Simulation summary

Within WC, a vanadium-on-Ti substitution (site 2 of 2) in ordered Hf₀.₂₅Zr₀.₂₅Ti₀.₅N in I-4m2 (1 in 8) (remark: doubtful: it includes the strain energy of another functional's geometry) is found to have a substitution energy of 1.63 eV.
A sheet of 1T-PtSe2 in P-3m1 (4 layers) was studied in DFT-LDA (remark: doubtful), where its density of states within about 0.2 eV of the Fermi level equals 0.184 states/eV per atom.
Within vdW-DF-cx, an Al-on-Si substitution (5-fold site) in IrLaSi₃ in I4mm (6.67% Al) is found to have a density of states within about 0.4 eV of the Fermi level of 0.315 states/eV per atom.
Within r²SCAN, a neutral Ge vacancy in C₃GeSi₃Sn in Cm (32-atom cell, from the pure elements) is found to have a formation energy of 1.86 eV.
Within TPSS, AgAuCu₂Pd₂Sn₂ in Pm is found to have a volume of 16.3 Å³ per atom.
Within r2SCAN+D3(BJ), BiSb₅Se₂Te₇ in Cm is found to have a lattice constant a of 20.69 Å, a lattice constant b of 4.242 Å, a lattice constant c of 14.17 Å, a density of 6.456 g/cm³, a mean distance to the nearest neighbour of 2.962 Å and a β of the conventional cell of 129.4 °.
The (010) surface of InAl4As4Sb in Imm2 (8.2 Å film) was studied in PBE+D4 (remark: doubtful: it includes the strain energy of another functional's geometry), where its surface energy equals 0.82 J/m².
Within r2SCAN+rVV10, a Mg-on-Ti substitution (site 3 of 3) in ordered Ti₃Ga₀.₅Al₀.₅C in P4/mmm (16.7% Mg) is found to have a density of states within about 0.4 eV of the Fermi level of 0.642 states/eV per atom.
Within SevenNet-0 (machine-learned potential), Y3GaO6 in R3 is found to have a transverse speed of sound in a polycrystal of 3.287 km/s and an elastic Debye temperature of 459.6 K.
The (100) surface of HfGeO4 in I-4m2 (7.7 Å film) was studied in GGA-PBE (remark: doubtful: it includes the strain energy of another functional's geometry), where its surface energy equals 0.88 J/m².
Within r²SCAN, a Br-on-Se substitution (site 2 of 3) in ordered NbWS₂.₅Se₁.₅ in P3m1 (1 in 9) (remark: doubtful) is found to have a density of states within about 0.4 eV of the Fermi level of 0.321 states/eV per atom.
Within PET-OMat-S (machine-learned potential), Zr substituting for Ta (site 4 of 4) in Ta5NbN6 in Cm (1 in 10) is found to have a substitution energy of -0.94 eV.